First-principles data

NiPt4Ta (Cmmm, No. 65) by DFT-r2SCAN => electrons per atom (filled shells, Ta 5d) 3.8, band centre from the Fermi level (filled shells, Ta 5d) -4.08 eV, electrons per atom (filled shells, Ni 3d) 8.8, band centre from the Fermi level (filled shells, Ni 3d) -1.73 eV, electrons per atom (filled shells, Pt 5d) 8.9, band centre from the Fermi level (filled shells, Pt 5d) -3.78 eV
MnP2Ti6 (P-62m, No. 189) by DFT-r2SCAN => permittivity at 633 nm (ε1) -3.3, permittivity at 633 nm (ε2) 24
VCrIrSi (F-43m) by DFT-r2SCAN => permittivity at 633 nm (ε1) 18, permittivity at 633 nm (ε2) 48
Ag2FeO4 (Fddd, No. 70) by r²SCAN+U => formation energy -0.58 eV per atom
HfMn2Ga4 (I4/mmm) by DFT-r2SCAN => quadrupole coupling size (Mn) 44.4 MHz, highest NQR line (Mn) 13.3 MHz, field gradient Vzz (Ga) 4.15 ×10²¹ V/m², field gradient's asymmetry (Ga) 0.49, quadrupole coupling size (Ga) 17.2 MHz, highest NQR line (Ga) 8.92 MHz
CS2Ti6 (C2/m, No. 12) by DFT-r2SCAN => elastic constant (C11) 191 GPa, elastic constant (C12) 125 GPa, elastic constant (C13) 118 GPa, elastic constant (C22) 293 GPa, elastic constant (C23) 104 GPa, elastic constant (C33) 282 GPa
Br6CdK2Sn (R3, No. 146) by r²SCAN+rVV10 => electron density of states mass 0.86 m_e, effective density of conduction states at 300 K 2e+19 per cm³, distance to the next conduction band 1.75 eV, hole mass 0.96 m_e, hole density of states mass 2.8 m_e, effective density of valence states at 300 K 1.2e+20 per cm³
Mg5NiO6 (C2/m, No. 12) by DFT-HSE06 => calculated band gap 5.64 eV
AsGePt5 (P4/mmm, No. 123) by DFT-r2SCAN => permittivity at 633 nm (ε1) 8.4, permittivity at 633 nm (ε2) 41
Al10Rh2Y (Cmcm, No. 63) by DFT-r2SCAN => mean Bader basin volume (Y) 15.8 Å³, mean Bader basin volume (Rh) 34.5 Å³, mean Bader basin volume (Al) 12.4 Å³
VPt6Sn (P4/mmm) by DFT-r2SCAN => field gradient Vzz (V) -3.14 ×10²¹ V/m², field gradient's asymmetry (V) 0.00, quadrupole coupling size (V) 3.95 MHz, highest NQR line (V) 0.846 MHz, field gradient Vzz (Sn) 2.61 ×10²¹ V/m², field gradient's asymmetry (Sn) 0.00
CuO9Se3Sr2 (P-1, No. 2) by DFT-HSE06 => sizes of the largest moments within atomic spheres (Cu) 0.76 μB